| formula | case | functional | remark | result |
|---|---|---|---|---|
| a-Al2O3 surface at a coverage of 7.2 OH/nm² | band of the bend of OH bonded to two Al (the 2nd highest in wavenumber of 3 such; one mode per cell) at the reacting site before the step O-H* + HfCl4 → O-HfCl3* + HCl, 1.1 nm² per periodic cell | r²SCAN+rVV10 | such values missed their lab check in r2SCAN+rVV10; one small patch, and a learned potential made the glass; other bonds also changed, which the equation doesn't show | harmonic vibrational frequency 927 cm⁻¹; harmonic wavenumber ν̃ of the deuterated analogue (D instead of H) 665 cm⁻¹ |
| zinc-blende aluminum arsenide | Si–Be complex (Si(Al)–Be(Al)), charge 0, Cs symmetry, local vibrational mode: the highest of 3 | HSE06 at r²SCAN's lattice | - | harmonic wavenumber for a supercell of 64 lattice sites with single-k-point sampling 493 cm⁻¹ |